Computed values

orthorhombic IrMnTi (Imma), on the lattice of ZrMnIr by DFT-r2SCAN → density of states N(E) averaged over approximately EF ± 0.2 eV 1.108 states/eV per atom, DOS spin polarization near EF 9.63 %, maximum spin magnetic moment on a single atom 3.294 Bohr magnetons
rhombohedral Fe2AsI (R3m), at 3 GPa by r2SCAN+rVV10 → density of states N(E) averaged over approximately EF ± 0.2 eV 0.614 states/eV per atom, average band velocity magnitude at EF 2.669 10⁵ m/s, DOS spin polarization near EF -14.89 %, maximum spin magnetic moment on a single atom 2.574 Bohr magnetons
tetragonal CuCaAsF (P4/nmm) by DFT-HSE06 (remark: doubtful) → density of states N(E) averaged over approximately EF ± 0.2 eV 0.215 states/eV per atom
α-titanium, +6.75% shear strain between [0001] and [11-20] by SG4 (remark: doubtful: the average over energy may be far from the value at the Fermi level itself, and can even change the other way) → density of states N(E) averaged over approximately EF ± 0.2 eV 1.153 states/eV per atom
SrPtGa2Si (I4mm), at 10 GPa by DFT-HSE06 → density of states N(E) averaged over approximately EF ± 0.2 eV 0.297 states/eV per atom
tetragonal V3B2 (P4/mbm), -1.6% biaxial strain in the (001) plane by DFT-r2SCAN → density of states N(E) averaged over approximately EF ± 0.2 eV 0.307 states/eV per atom, strain energy 10.03 meV/atom, average in-plane stress (σxx + σyy)/2 (tensile > 0) -10.51 GPa
cubic Laves phase Zn2Zr by DFT-r2SCAN → density of states N(E) averaged over approximately EF ± 0.2 eV 1.221 states/eV per atom
rhombohedral Cr3Nb3Ge2 (R32) by DFT-PBEsol → density of states N(E) averaged over approximately EF ± 0.2 eV 0.537 states/eV per atom
GeSn6C (R3m), at 2 GPa by DFT-r2SCAN → density of states N(E) averaged over approximately EF ± 0.2 eV 0.293 states/eV per atom
cubic Rh2MnMg (Fm-3m), on the lattice of MgTaRh2 by DFT-HSE06 → density of states N(E) averaged over approximately EF ± 0.2 eV 0.442 states/eV per atom, DOS spin polarization near EF 15.47 %, maximum spin magnetic moment on a single atom 4.288 Bohr magnetons
tetragonal AlPt5Ge (P4/mmm), on the lattice of Pt5InGe by DFT-r2SCAN → density of states N(E) averaged over approximately EF ± 0.2 eV 0.457 states/eV per atom, arithmetic mean of the Voigt and Reuss shear moduli 65.08 GPa, Young's modulus (Voigt–Reuss–Hill average) 172.9 GPa, elastic stiffness constant C11 232.8 GPa, elastic stiffness constant C12 155.4 GPa, elastic stiffness constant C13 125.1 GPa
Mn7Ni (Pmmm), +4.5% biaxial strain in the (001) plane, other dimensions held by DFT-PBEsol (remark: doubtful) → density of states N(E) averaged over approximately EF ± 0.2 eV 1.251 states/eV per atom, DOS spin polarization near EF 5.10 %, maximum spin magnetic moment on a single atom 2.252 Bohr magnetons, strain energy 40.86 meV/atom, average in-plane stress (σxx + σyy)/2 (tensile > 0) 12.19 GPa
tetragonal PtFe3Hf4 (P4/mmm) by DFT-PBEsol → density of states N(E) averaged over approximately EF ± 0.2 eV 0.549 states/eV per atom
La2MnCuSi4 (Amm2) by DFT-r2SCAN → density of states N(E) averaged over approximately EF ± 0.2 eV 0.382 states/eV per atom, DOS spin polarization near EF -34.39 %, maximum spin magnetic moment on a single atom 3.177 Bohr magnetons
tetragonal Ag4Co2NbTa (P-4m2) by LAK → density of states N(E) averaged over approximately EF ± 0.2 eV 0.806 states/eV per atom
rhombohedral Sn2InCuO6 (R3), -4.5% uniaxial strain along [0001] by DFT-r2SCAN → density of states N(E) averaged over approximately EF ± 0.2 eV 0.763 states/eV per atom, strain energy 10.14 meV/atom, uniaxial stress (tension positive) -5.399 GPa
cubic CoRuBa2O6 (Fm-3m) by DFT-r2SCAN → density of states N(E) averaged over approximately EF ± 0.2 eV 0.502 states/eV per atom, DOS spin polarization near EF -25.90 %, maximum spin magnetic moment on a single atom 2.963 Bohr magnetons
tetragonal Ga2Ir3Ti (P4/mmm), at 5 GPa by DFT-HSE06 → density of states N(E) averaged over approximately EF ± 0.2 eV 0.192 states/eV per atom, arithmetic mean of the Voigt and Reuss shear moduli 115.4 GPa, Young's modulus (Voigt–Reuss–Hill average) 304.2 GPa, elastic stiffness constant C13 209.9 GPa, elastic stiffness constant C33 405.0 GPa, elastic stiffness constant C44 107.3 GPa
monoclinic HgPbSe2 (C2/m) by DFT-PBEsol → density of states N(E) averaged over approximately EF ± 0.2 eV 0.169 states/eV per atom
rhombohedral MoScN2 (R-3m) by WC → density of states N(E) averaged over approximately EF ± 0.2 eV 0.372 states/eV per atom, average band velocity magnitude at EF 5.198 10⁵ m/s
tetragonal ZrSc2Cd (P4/mmm), +0.75% biaxial strain in the (001) plane by WC → density of states N(E) averaged over approximately EF ± 0.2 eV 1.060 states/eV per atom, average band velocity magnitude at EF 2.306 10⁵ m/s
Ca2LiGe3Al4 (P-4m2) by mBEEF → density of states N(E) averaged over approximately EF ± 0.2 eV 0.386 states/eV per atom
hexagonal In2Te (P6_3/mmc) by DFT-HSE06 → density of states N(E) averaged over approximately EF ± 0.2 eV 0.196 states/eV per atom
hexagonal Ga2Mo2C (P6_3/mmc), +1.6% uniaxial strain along [0001] by DFT-r2SCAN → density of states N(E) averaged over approximately EF ± 0.2 eV 0.383 states/eV per atom, strain energy 3.629 meV/atom, uniaxial stress (tension positive) 4.343 GPa
orthorhombic AlAg2 (Cmcm) by r2SCAN+SOC → density of states N(E) averaged over approximately EF ± 0.2 eV 0.264 states/eV per atom
monoclinic PtSnTiTe6 (Cm), -3.6% biaxial strain in the (010) plane, other dimensions held by DFT (LDA) → density of states N(E) averaged over approximately EF ± 0.2 eV 0.309 states/eV per atom
V3Cu (Pm-3m) by DFT (LDA) → density of states N(E) averaged over approximately EF ± 0.2 eV 1.617 states/eV per atom, average band velocity magnitude at EF 2.403 10⁵ m/s
tetragonal PdFe2B2 (P4/mbm) by DFT-r2SCAN → density of states N(E) averaged over approximately EF ± 0.2 eV 0.539 states/eV per atom, DOS spin polarization near EF -40.42 %, maximum spin magnetic moment on a single atom 2.579 Bohr magnetons
tetragonal GaAlCu2Co2Ru2 (P4mm) by DFT-PBEsol → density of states N(E) averaged over approximately EF ± 0.2 eV 1.133 states/eV per atom, DOS spin polarization near EF -42.89 %, maximum spin magnetic moment on a single atom 1.086 Bohr magnetons
W2CoPt2Si4 (P3m1) by DFT-r2SCAN → density of states N(E) averaged over approximately EF ± 0.2 eV 0.489 states/eV per atom
orthorhombic Ta3Ti3Si4 (Amm2) by BLYP → density of states N(E) averaged over approximately EF ± 0.2 eV 0.356 states/eV per atom
B2 NiTi (Pm-3m) by DFT-r2SCAN → density of states N(E) averaged over approximately EF ± 0.2 eV 1.260 states/eV per atom, average band velocity magnitude at EF 3.616 10⁵ m/s